| Compound | Space group | System | expt. | Theory | Remark | Result |
|---|---|---|---|---|---|---|
| wurtzite AlAs | - | neutral Al self-interstitial, 36-atom cell | - | GGA-PBEsol | - | largest atomic shift in the host crystal 0.106 angstrom |
| Ag₃Li₃Sn₂ | Pmm2 | In-for-Sn substitution (site 1 of 2), 1 in 8 | - | GGA-PBE | - | substitutional energy 0.2 eV |
| MoSTe | Cm | 2D slab, 3 layers | - | HSE06@PBE | - | calculated minimum direct energy gap 1.526 eV |
| KLiO₆Ta₂ | C2 | - | - | SevenNet-l3i5 (machine-learned potential) | - | ΔEf -2.6 eV per atom |
| Ge₇Si₃ | R3m | Mn-for-Si substitution (site 2 of 3), 16.7% Mn | - | PBE+rVV10L | - | calculated ε(lowest unoccupied) − ε(highest occupied) 0.000 eV |
| β-GaSe | P63/mmc | sheet, 2 layers | GaSe (phase not stated): electron affinity 3.35 eV | HSE06@PBE | - | conduction band minimum below the vacuum level 3.6 eV |
| Ga2AlAs3 | Imm2 | (010) surface, 12.2 Å film | - | PBE0@PBE | - | conduction band minimum below the vacuum level 3.5 eV |
| BrO₂PbSb (100) | I4mm | 3.9 Å film | - | GGA-PBE | - | nearest-neighbor distance averaged over all atoms 2.323 angstrom; separation of the film's two opposite outermost atomic planes 2.540 angstrom; shortest nearest-neighbor distance 1.954 angstrom |
| GeSiP2 | Cm | sheet, 3 layers | - | PBE+D3(BJ) | - | calculated minimum direct energy gap 0.547 eV |
| Mn3Sn | - | (0001) film, about 8 Å thick, with Ni for the outermost Mn | - | GGA-PBEsol | - | WF 4.7 eV |
| Cl₃K₂Na | P-3m1 | Se-for-Cl substitution (next to 6 K), under +1.5% of biaxial strain in the (0001) plane ({111} on the underlying cubic axes), 8.33% Se | - | GGA-PBEsol | - | length of lattice vector a 4.314 angstrom; mean distance between the dopant and its 6 nearest neighbours 3.204 angstrom; relative variation of the volume per atom 1.785 % |
| Al₆Co | Immm | - | - | r²SCAN | - | average DOS within approximately ±0.2 eV of the Fermi level 0.311 states/eV per atom |
| MgO₄Zn₃ | P3m1 | neutral Zn vacancy defect (site 1 of 3), 32-atom cell, from the pure elements | - | GGA-PBEsol | - | E_f 5.6 eV |
| O₄VW | Cmmm | - | - | GGA-PBE | - | length of lattice vector a 6.647 angstrom; lattice constant b 6.855 angstrom; c 2.866 angstrom; volumetric mass density 7.598 g/cm³; nearest-neighbor distance averaged over all atoms 1.969 angstrom; shortest nearest-neighbor distance 1.935 angstrom |
| HfSnSi2O8 | Immm | - | - | GGA-PBE | - | CBM effective mass 0.34 m_0 |
| rutile O₂V | - | Sb-for-vanadium substitution, 1 in 8 | - | GGA-PBEsol | doubtful | substitutional energy 3.4 eV |
| γ-CuTi (101) | - | 8.3 Å film | - | r²SCAN | - | specific surface energy 2.4 J/m^2 |
| Co₃NiSi₄ | R3 | Au-for-Ni substitution, 1 in 4 | - | rev-vdW-DF2 | - | average DOS within approximately ±0.4 eV of the Fermi level 0.366 states/eV per atom |
| rutile GeO2 | P42/mnm | (100) surface, 11.1 Å film | - | r²SCAN | - | conduction band minimum below the vacuum level 6.1 eV |
| GaInO₃ (0001) | R-3 | 4.8 Å film | - | GGA-PBE | - | nearest-neighbor distance averaged over all atoms 2.015 angstrom; separation of the film's two opposite outermost atomic planes 3.094 angstrom; shortest nearest-neighbor distance 2.015 angstrom |
| BrCoS | Pmmn | 2D slab, 1 layer | - | r²SCAN | - | calculated bandgap energy 0.3 eV |
| C₂Ge₃Sn₃ | R3m | - | - | LDA | - | average DOS within approximately ±0.4 eV of the Fermi level 0.446 states/eV per atom; highest Γ-point phonon frequency of the simulation cell 1088 cm⁻¹ |
| KNa₃Te₂ | P-4m2 | - | - | SCAN | - | ΔE_mix vs. Fm-3m K₂Te and Fm-3m Na₂Te 34.40 meV atom⁻¹ |
| orthorhombic CoTe2 | Pnnm | (010) surface, 9.4 Å film | - | GGA-PBE | - | average DOS within approximately ±0.2 eV of the Fermi level 0.709 states/eV per atom; spin polarization P close to the Fermi level -8.73 % |
| PbFCl-type OSZr | - | neutral S vacancy defect, 48-atom cell | - | GGA-PBE | - | avg. 1NN radial relaxation around the defect (+ outward, − inward) -0.045 angstrom; largest atomic shift in the host crystal 0.111 angstrom |
| AlN₃Sc₂ (110) | I4/mmm | 6.6 Å film | - | LDA | - | calculated minimum direct energy gap 0.742 eV |
| Al₂AsP | P-4m2 | Ge-for-Al substitution, 1 in 16 | - | revPBE+D3(BJ) | doubtful: the moment doesn't fit the electron count, so bands are partly filled on this k-mesh | M_tot per cell 0.831 μB; highest spin magnetic moment among all atomic sites 0.087 μB |
| CaHfO₆SnSr | I-4 | - | - | PBE0 | doubtful: it includes the strain energy of another functional's geometry | ΔE_mix vs. I4/m Sr₂HfSnO₆ and I4/m Ca₂HfSnO₆ 1.964 meV atom⁻¹ |
| Ag₂AlGaSe₄ | I-4 | neutral Al-on-Ag antisite (site 2 of 2), 40-atom cell, from the pure elements | - | r²SCAN | doubtful | E_f 1.8 eV |
| Hf₃O₈Ti | I-42m | - | - | GGA-PBEsol | - | total (electronic + ionic) dielectric constant 48 |
| LiNaNbO₆Ta | R3 | - | - | SevenNet-0 (machine-learned potential) | - | Debye temperature (elastic) 347.6 K |
| CuPt-ordered AlAs₂Ga (11-20) | R3m | 10.2 Å film | - | PBE+D3(BJ) | - | conduction band minimum below the vacuum level 4.3 eV |